{"formula": "an O vacancy near the interface of amorphous HfO2 on amorphous In2O3", "case": "1.3 Å into the amorphous In2O3 from interface 1, at a site bonded to 1 Hf + 3 In", "xc": "HSE06", "remark": "one site in one model", "total spin magnetisation in charge state +2 [μB]": 0.00, "closest In–In distance across the vacancy at charge +2 [Å]": 3.30}
{"formula": "LuAu2", "sg": "I4/mmm", "case": "r2SCAN structure", "xc": "HSE06", "specific Sharvin conductance, (001) plane [×10¹⁵ S/m²]": 0.461, "specific Sharvin conductance, (100) plane [×10¹⁵ S/m²]": 0.438, "specific Sharvin conductance, (110) plane [×10¹⁵ S/m²]": 0.472, "specific Sharvin conductance, (101) plane [×10¹⁵ S/m²]": 0.460, "specific Sharvin conductance, (111) plane [×10¹⁵ S/m²]": 0.469}
{"formula": "amorphous Ga-Zn oxide (Ga:Zn = 1:1)", "case": "Ga atom (bonded to 4 O; 2.66 Å from the defect) at an O vacancy (charge 0; the missing O was bonded to 3 Ga; nearest metals Ga at 1.5 Å, Ga at 1.7 Å, Ga at 2.7 Å, Zn at 3.1 Å and Zn at 3.2 Å)", "xc": "r2SCAN", "remark": "such values missed their lab check; a learned potential made the glass", "C_Q(⁷¹Ga) [MHz]": 20.2, "asymmetry ηQ of the quadrupole coupling tensor": 0.52}
{"formula": "gas-phase reaction Ta(OtBu)5 → Ta(OtBu)4 + OtBu", "xc": "a collision-limit estimate on r2SCAN-D4//PBE0-D3(BJ)", "remark": "not checked against measurements", "log10 of an upper bound on the high-pressure rate constant in s⁻¹ at 200 °C": -21.5, "log10 of an upper bound on the high-pressure rate constant in s⁻¹ at 300 °C": -13.9, "log10 of an upper bound on the high-pressure rate constant in s⁻¹ at 400 °C": -8.5}
{"formula": "amorphous phase of In-Ga-Zn-O with 5:1:6 cation stoichiometry", "case": "O atom (bonded to 4 Zn; 3.75 Å from the defect) at interstitial H (charge +1; as a hydroxyl; nearest metals Zn at 2.5 Å, In at 2.6 Å, In at 2.7 Å, In at 3.1 Å and Ga at 3.2 Å)", "xc": "r2SCAN", "remark": "not checked against measurements; a learned potential made the glass; without the cell's charged background, about 0.2 eV higher per unit of positive charge; with the core hole its sign may differ", "O 1s binding energy shift in the initial-state approximation, relative to the O mean in the pristine film [eV]": 0.18, "initial-state ΔBE(O 1s) vs. the same atom without the defect [eV]": 0.15}
{"formula": "beta-silicon nitride", "case": "point defect Cr(Si), charge -1, spin 3/2, about Cs symmetry, nucleus: Si with 4 N at 1.70 to 1.75 Å, 3.13 Å from the atom with the most spin, mean of 2 alike", "xc": "r2SCAN on HSE06 geometries", "remark": "the isotropic part lacks core polarization", "isotropic HFCC of ²⁹Si [MHz]": -12.1, "²⁹Si dipolar hyperfine coupling T (A∥ = a_iso + 2T) [MHz]": -0.89}
{"formula": "one Rh atom adsorbed on a freestanding 1H-MoS2 monolayer bearing one upper-surface V_S, at 6% biaxial tension", "xc": "RPBE on r2SCAN+rVV10 geometries", "remark": "not checked against measurements; leaving the opening costs more", "penetration barrier from above, relative to the landing site [eV]": 1.48, "bottom-to-top penetration barrier (Eb) from the as-landed adsorbed state [eV]": 1.49}
{"formula": "[Cu(C3H5O3)(H2O)4]+ in water", "case": "octahedral, doublet, ligand bound by 1 alcohol OH and 1 carboxyl O, protonated at coordinated alcohol O; ligand, in any protonation state: L-lactate", "xc": "ωB97M-V/SMD//B3LYP-D4 with no outer waters", "Wiberg index of the copper–carboxyl oxygen bond": 0.26, "Wiberg bond order from Cu to the ligand's alcohol OH": 0.16, "Cu–Ow Wiberg bond index (min)": 0.07, "largest Cu–water Wiberg bond order": 0.17}